Computed values

When the interface of β-Ga2O3 with β-(Al0.75In0.25)2O3 (substrate: β-Ga2O3(010)) is calculated with a dielectric-dependent hybrid with spin–orbit coupling, the band offset CBM(second layer) − CBM(first layer) is 0.812 eV, the calculated bandgap of the first layer is 5.041 eV and the calculated bandgap of the second layer is 6.079 eV.
We ran r²SCAN+rVV10 with HSE06 band edges on Ga2Se3(010) on top of YF3(010) and found that its band offset VBM(film) − VBM(substrate) is 5.29 eV and its band offset CBM(film) − CBM(substrate) is -2.97 eV.
When MgGeP2(100) on top of MgGeAs2(100), fit 3 is calculated with HSE06 (remark: not checked against measurements), the band offset VBM(film) − VBM(substrate) is -0.46 eV and the band offset CBM(film) − CBM(substrate) is 0.10 eV.
When the largely disordered Zn3W/HfO2 interface, with 4.5 O/nm² at the interface is calculated with r2SCAN (remark: a learned potential made the glass), the vacuum work function of the separated metal slab is 5.012 eV.
When TiSi(001) on top of Bi2GeTe4(0001) is calculated with r²SCAN+rVV10 (remark: this method failed a lab check: work of separation), the work of separation (WoS) is 0.81 J m⁻².
We ran r²SCAN+rVV10 with HSE06 band edges on orthorhombic BaTiO3(100) on top of Nd2O2Se(01-11) (remark: 4f levels left out) and found that its band offset VBM(film) − VBM(substrate) is -1.81 eV and its band offset CBM(film) − CBM(substrate) is -1.28 eV.
When Ca2GeO4(010) contacted by SrMg(111) is calculated with r²SCAN+rVV10 with HSE06 band edges (remark: this method failed a lab check: a barrier's change between two metals on one substrate), the Schottky barrier height for electrons is 0.30 eV and the Schottky barrier height for holes is 5.15 eV.
We ran r²SCAN+rVV10 on I4/mmm In(101) on P3121 GeO2(10-10) and found that its minimum atom–atom distance between film and substrate is 2.20 Å and its dipole-induced potential shift at the interface is -2.14 eV.